## wurtzite GaAs (P6_3mc), (11-20) plane strained biaxially by +3%
MS2 results
remark: doubtful: the gap is so narrow that the bands may be inverted
hole mass (harmonic mean over directions): 0.064 m_e
experiment: unstrained GaAs (phase not stated): hole mass = 0.082 m_e (smallest effective mass)

## Sr2HfPtO6 (Fm-3m), pressurized to 10 GPa
PBEsol results
remark: doubtful
hole mass (harmonic mean over directions): 1.540 m_e

## rutile SnO2 (P42/mnm)
PBEsol results
hole mass (harmonic mean over directions): 1.390 m_e

## SnPbCd2Br4I4 (P-1), (100) plane strained biaxially by +1.5%
LDA results
hole mass (harmonic mean over directions): 1.294 m_e

## Ag2ReF6 (P-3m1)
OFR2 results
hole mass (harmonic mean over directions): 5.163 m_e
largest spin moment on one atom: 2.488 μB

## AgCuMgSiS4 (I-4)
r2SCAN results
hole mass (harmonic mean over directions): 0.737 m_e

## Na3MnCl5 (I4/mcm)
r2SCAN results
hole mass (harmonic mean over directions): 2.428 m_e
largest spin moment on one atom: 4.382 μB

## Ba4Hf3S10 (I4/mmm)
PBEsol results
hole mass (harmonic mean over directions): 0.748 m_e

## BeMg2SeTe2 (Imm2)
mBJ results
hole mass (harmonic mean over directions): 0.749 m_e

## Sn3NO4F3 (R3)
r2SCAN results
remark: doubtful
hole mass (harmonic mean over directions): 3.434 m_e

## Ge2SSe (Pmc2_1)
LDA results
remark: doubtful: it relaxed to a cell whose proportions differ from the given one's by over 8%
hole mass (harmonic mean over directions): 0.332 m_e

## C6H6IP (P2_1/m)
r2SCAN-L results
hole mass (harmonic mean over directions): 3.515 m_e

## NaLuAg2Cl6 (R3), pressurized to 6 GPa
LDA results
remark: doubtful
hole mass (harmonic mean over directions): 1.350 m_e

## Ag5Se2Cl (C2/m), (001) plane strained biaxially by +0.8%
r2SCAN results
hole mass (harmonic mean over directions): 0.728 m_e
energy relative to the unstrained cell: 0.658 meV/atom
mean in-plane stress, positive in tension: 0.639 GPa

## CsZnP (P-6m2), uniaxial [1-100] strain of -1.6%
mTASK results
remark: doubtful
hole mass (harmonic mean over directions): 0.275 m_e

## Cd2SnSe3S (Cm), uniaxial [001] strain of +2.4%
PBEsol results
hole mass (harmonic mean over directions): 0.321 m_e
energy relative to the unstrained cell: 1.800 meV/atom
uniaxial stress, positive in tension: 0.951 GPa

## KAuS2 (Cmcm), constrained to the RbAuS2 lattice
PBEsol results
hole mass (harmonic mean over directions): 1.178 m_e

## Mg2CdI6 (C2/m), pressurized to 4 GPa
LDA results
remark: doubtful
hole mass (harmonic mean over directions): 0.732 m_e

## C18H16Cl2N4O2S2 (P-1)
r2SCAN+D3(BJ) results
hole mass (harmonic mean over directions): 7.728 m_e

## HfPoSe4 (P2/m)
r2SCAN+rVV10 results
hole mass (harmonic mean over directions): 0.395 m_e

## C6H12N2S4Sn (C2/c)
PBEsol results
remark: doubtful
hole mass (harmonic mean over directions): 4.246 m_e

## NaInHfF6 (P312), +1% biaxial strain in the (10-10) plane
HSE06 results
remark: doubtful
hole mass (harmonic mean over directions): 2.018 m_e

## TiSSe (I2_12_12_1)
PBEsol results
hole mass (harmonic mean over directions): 0.779 m_e

## V2MoO8 (Cmm2), -0.75% uniaxial strain along [100]
GLLB-SC results
hole mass (harmonic mean over directions): 2.445 m_e

## CO2 (Pa-3), pressurized to 6 GPa
LAK results
hole mass (harmonic mean over directions): 3.095 m_e

## Zn2Si2P3Sb (C2), constrained to the Zn2Si2P3As lattice
r2SCAN+D3(BJ)+SOC results
hole mass (harmonic mean over directions): 0.232 m_e

## Sn3Br4I2 (P-3m1)
r2SCAN results
remark: doubtful
hole mass (harmonic mean over directions): 1.442 m_e

## Cs8SeSTe2 (P2/m)
HSE06 results
remark: doubtful
hole mass (harmonic mean over directions): 2.280 m_e

## TaCoSi (F-43m)
r2SCAN+rVV10 results
remark: doubtful
hole mass (harmonic mean over directions): 0.671 m_e

## YAuOS (Cmme), under biaxial strain of +2% in the (001) plane, other dimensions fixed
r2SCAN results
remark: doubtful
hole mass (harmonic mean over directions): 0.391 m_e

## C16H11IO (P1), at 1 GPa
rVV10 results
hole mass (harmonic mean over directions): 1.716 m_e

## CsCN (Pmmn)
LDA results
remark: doubtful
hole mass (harmonic mean over directions): 1.678 m_e